DD-PBE0 on r²SCAN geometries predicts that an extra In atom in amorphous silicon oxycarbide with 9% C and no H (charge +3, Fermi level at mid-gap, mean over cells' lowest sites) (remark: not checked against measurements; the glass is a bond-switching model) has an insertion energy relative to an isolated In atom of 3.41 eV.

r²SCAN+rVV10 on r²SCAN geometries predicts that an interstitial Cu in p-OSG (SiCOH), CH3/Si = 2/3 (charge state +1, EF at midgap, averaged over the lowest-energy site of each cell) (remark: not checked against measurements; the glass is a bond-switching model) has a solution energy referenced to bulk Cu of 2.28 eV and an insertion energy relative to an isolated Cu atom of -1.85 eV.

HSE06 on r²SCAN geometries gives an extra Zn atom in hydrogenated amorphous silicon nitride (SiN:H) with 20% H (charge +2, Fermi level at mid-gap, mean over cells' lowest sites) (remark: not checked against measurements; the glass is a bond-switching model; the guest binds to a flaw of the glass in some cells) an insertion energy relative to an isolated Zn atom of 0.69 eV.

r²SCAN on r²SCAN+rVV10 geometries gives one HF molecule in amorphous sp²-BN (energetically preferred site in one glass model, centered 2.67 Å from the nearest atom of the unperturbed network, closest approach H–N at 1.68 Å) (remark: not checked against measurements; the glass is a bond-switching model; for the intact gas, which may also react with the glass) a ΔE_sol (free gas → dissolved state, negative if exothermic) of -0.44 eV.

r²SCAN+rVV10 predicts that one N2 molecule in amorphous SiOCN containing 11 atomic percent hydrogen (modeled as Si40O40N18C10H14) (energetically preferred site in one glass model, centered 2.97 Å from the nearest atom of the unperturbed network, closest approach N–H at 2.47 Å) (remark: not checked against measurements; the glass is a bond-switching model; for the intact gas, which may also react with the glass) has a ΔE_sol (free gas → dissolved state, negative if exothermic) of -0.30 eV and a ZPE correction to the solution energy of 0.02 eV.

optB86b-vdW on r²SCAN geometries predicts that interstitial Ni in Ta2C [P-3m1] (remark: not checked against measurements) has a solution energy of Ni relative to bulk Ni of 3.43 eV.

HSE06 on r²SCAN geometries gives an excess Sr atom in non-crystalline SiO2 (charge state +2, EF at midgap, averaged over the lowest-energy site of each cell) (remark: not checked against measurements; a learned potential made the glass) an insertion energy relative to an isolated Sr atom of -4.37 eV.

r²SCAN+rVV10 gives one Ne atom in carbon-doped oxide (SiCOH) with one CH3 per Si (amorphous Si22C22O33H66 model) (energetically preferred site in one glass model, centered 2.48 Å from the nearest atom of the unperturbed network, closest approach Ne–H at 2.69 Å) (remark: not checked against measurements; the glass is a bond-switching model) a ΔE_sol (free gas → dissolved state, negative if exothermic) of -0.12 eV and a ZPE correction to the solution energy of 0.01 eV.

r²SCAN+rVV10 on r²SCAN geometries predicts that an excess Cu atom in non-crystalline GeSe2 (charge state +1, EF at midgap, averaged over the lowest-energy site of each cell) (remark: not checked against measurements; a learned potential made the glass; the guest binds to a flaw of the glass in some cells; the glass settled further in some cells) has a solution energy referenced to bulk Cu of 0.09 eV and an insertion energy relative to an isolated Cu atom of -4.04 eV.

RPBE on rescaled r²SCAN geometries predicts that one chlorine atom captured by a single vacancy in Ta (tantalum) [Im-3m] (Cl coordinated by 5 Ta, vacancy formation energy included, Cl from HCl releasing H2) (remark: not checked against measurements) has a solution energy E_sol excluding zero-point energy of 2.81 eV and an impurity solution energy after r2SCAN zero-point correction of 2.80 eV.

RPBE on r²SCAN geometries predicts that copper on the carbon site (Cu_C) in W2C (ditungsten carbide) [P-31m] (lowest of the nonequivalent sites, elemental-reference or zero-vacancy-energy bounds for the rich limits, equilibrium with other compounds disregarded) (remark: not checked against measurements) has a dissolution energy of Cu from bulk Cu (W-rich) of 3.55 eV and a dissolution energy of Cu from bulk Cu (C-rich) of 3.65 eV.

RPBE on r²SCAN geometries gives gold on the ruthenium site (Au_Ru) in RuAl (ruthenium aluminide) [Pm-3m] (remark: not checked against measurements) a defect formation energy of dissolved Au, chemical potentials fixed by bulk Au and bulk Ru of -0.12 eV.

DFT-r2SCAN predicts that molybdenum on the tungsten site (Mo_W) in WN (tungsten mononitride) [Pm-3m] (remark: not checked against measurements) has a defect formation energy of dissolved Mo, chemical potentials fixed by bulk Mo and bulk W of 0.00 eV.

RPBE on rescaled r²SCAN geometries predicts that H bound to the Ti vacancy in titanium aluminum nitride (TiAlN2) [I41/amd] (H coordinated to 1 N, one Al atom shifted from its own site onto the Ti sublattice, vacancy formation energy included, H referenced to H2 gas and removed Ti to elemental Ti) (remark: not checked against measurements) has a solution energy E_sol excluding zero-point energy of 2.57 eV and an impurity solution energy after r2SCAN zero-point correction of 2.74 eV.

r²SCAN on r²SCAN+rVV10 geometries predicts that one He atom in a-SiC:H with 42 at.% H (modeled as Si40C44H60) (energetically preferred site in one glass model, centered 2.37 Å from the nearest atom of the unperturbed network, closest approach He–H at 2.40 Å) (remark: not checked against measurements; the glass is a bond-switching model) has a ΔE_sol (free gas → dissolved state, negative if exothermic) of 0.02 eV.

r²SCAN+rVV10 gives one HF molecule in amorphous SiO2 (at one cell's lowest site, centred 2.57 Å from the nearest atom of the undisturbed glass, closest contact H to O 1.66 Å) (remark: not checked against measurements; a learned potential made the glass) a ΔE_sol (free gas → dissolved state, negative if exothermic) of -0.53 eV and a ZPE correction to the solution energy of 0.07 eV.

r²SCAN+rVV10 on rescaled r²SCAN geometries predicts that N trapped at a vacancy of Ni in NiAl [Pm-3m] (N next to 1 Ni and 4 Al, including the vacancy's formation, N taken from NH3 with release of H2, removed Ni referred to the pure element) (remark: not checked against measurements) has a solution energy E_sol excluding zero-point energy of 2.49 eV and an impurity solution energy after r2SCAN zero-point correction of 2.07 eV.

r²SCAN+rVV10 gives one CO molecule in OSG (SiCOH) with a Si-CH2-Si to Si-O-Si ratio of 1:3 (Si32C16O48H32 cell) (energetically preferred site in one glass model, centered 3.36 Å from the nearest atom of the unperturbed network, closest approach C–H at 2.92 Å) (remark: not checked against measurements; the glass is a bond-switching model) a ΔE_sol (free gas → dissolved state, negative if exothermic) of -0.30 eV and a ZPE correction to the solution energy of 0.02 eV.

r²SCAN+rVV10 on rescaled r²SCAN geometries gives an interstitial sulfur atom (S_i) in Ir-Al compound IrAl [Pm-3m] (most favorable position, S surrounded by 2 Al and 3 Ir atoms, with respect to S in gaseous S2) (remark: not checked against measurements; the real crystal is probably full of vacancies, unlike this ideal one; the small cell strains the interstitial, raising its energy) a solution energy E_sol excluding zero-point energy of 6.17 eV and an impurity solution energy after r2SCAN zero-point correction of 6.23 eV.

RPBE on rescaled r²SCAN geometries gives N trapped at a vacancy of Al in Ru2Al3 [I4/mmm] (the lowest of the inequivalent Al sites, N next to 1 Al and 4 Ru, including the vacancy's formation, N taken from NH3 with release of H2, removed Al referred to the pure element) (remark: not checked against measurements) a solution energy E_sol excluding zero-point energy of 3.92 eV and an impurity solution energy after r2SCAN zero-point correction of 3.51 eV.

PBEsol on rescaled r²SCAN geometries gives O bound to the Si vacancy in RhSi (rhodium silicide) [Pnma] (relative to the vacancy-free host, O adjacent to 2 Si and 1 Rh, H2O as O source and H2 as by-product, pure Si as reservoir for the removed Si) (remark: not checked against measurements) a solution energy E_sol excluding zero-point energy of 4.47 eV and an impurity solution energy after r2SCAN zero-point correction of 4.25 eV.

DFT-r2SCAN predicts that an excess Ir atom in non-crystalline Ta36Si14N50 (inserted into the largest voids, then relaxed, average over sites) (remark: not checked against measurements; a learned potential made the glass; the glass settled further at some sites) has a solution energy referenced to bulk Ir of 0.37 eV.

rev-vdW-DF2 on r²SCAN+rVV10 geometries predicts that one He atom in a-SiN:H with 20 at.% H (Si44N62H26 model) (energetically preferred site in one glass model, centered 2.98 Å from the nearest atom of the unperturbed network, closest approach He–H at 2.98 Å) (remark: not checked against measurements; the glass is a bond-switching model) has a ΔE_sol (free gas → dissolved state, negative if exothermic) of -0.06 eV.

DFT-r2SCAN gives an excess Al atom in non-crystalline Ta2O5 (charge state +3, EF at midgap, averaged over the lowest-energy site of each cell) (remark: not checked against measurements; a learned potential made the glass) a solution energy referenced to bulk Al of -5.49 eV and an insertion energy relative to an isolated Al atom of -9.08 eV.

rev-vdW-DF2 on r²SCAN+rVV10 geometries predicts that one He atom in a-InGaZnO4 (energetically preferred site in one glass model, centered 2.2 Å from the nearest atom of the unperturbed network, closest approach He–O at 2.32 Å) (remark: not checked against measurements; a learned potential made the glass) has a ΔE_sol (free gas → dissolved state, negative if exothermic) of 0.43 eV.

DFT-r2SCAN gives titanium at a substitutional site (Ti_Zr) in Zr (zirconium) [P63/mmc] (remark: not checked against measurements) a solution energy of Ti relative to bulk Ti of 0.21 eV.

optB86b-vdW on r²SCAN geometries predicts that silver on the niobium site (Ag_Nb) in Nb2N (diniobium nitride) [P-31m] (remark: not checked against measurements) has a defect formation energy of dissolved Ag, chemical potentials fixed by bulk Ag and bulk Nb of 3.26 eV.

rev-vdW-DF2 on r²SCAN+rVV10 geometries gives one Ar atom in amorphous SiBCN containing 8 atomic percent hydrogen (modeled as Si28B24N54C8H10) (energetically preferred site in one glass model, centered 2.57 Å from the nearest atom of the unperturbed network, closest approach Ar–H at 2.59 Å) (remark: not checked against measurements; the glass is a bond-switching model) a ΔE_sol (free gas → dissolved state, negative if exothermic) of -0.08 eV.

RPBE on rescaled r²SCAN geometries gives F trapped at a vacancy of Si in RuSi [Pm-3m] (F next to 8 Ru and 6 Si, including the vacancy's formation, F taken from F2 gas, removed Si referred to the pure element) (remark: not checked against measurements) a solution energy E_sol excluding zero-point energy of 0.34 eV and an impurity solution energy after r2SCAN zero-point correction of 0.34 eV.

PBEsol on rescaled RPBE geometries gives one carbon atom captured by a single vacancy in Fe (iron) [Im-3m] (FM, C–Fe CN = 5, incl. E_f(vacancy), μ_C from CH4 less the released H2) (remark: not checked against measurements) a solution energy E_sol excluding zero-point energy of 3.54 eV and a ZPE-corrected solution energy (ZPE from RPBE) of 2.97 eV.

r²SCAN+rVV10 predicts that one N2 molecule in glassy phosphosilicate network of composition Si32P4O74 with 0.125 P atoms per Si (energetically preferred site in one glass model, centered 3.25 Å from the nearest atom of the unperturbed network, closest approach N–O at 3.13 Å) (remark: not checked against measurements; the glass is a bond-switching model) has a ΔE_sol (free gas → dissolved state, negative if exothermic) of -0.29 eV and a ZPE correction to the solution energy of 0.02 eV.

rev-vdW-DF2 on r²SCAN+rVV10 geometries gives one Cl2 molecule in a-Si4O5N2 (energetically preferred site in one glass model, centered 2.89 Å from the nearest atom of the unperturbed network, closest approach Cl–O at 3.02 Å) (remark: not checked against measurements; a learned potential made the glass; for the intact gas, which may also react with the glass) a ΔE_sol (free gas → dissolved state, negative if exothermic) of -0.43 eV.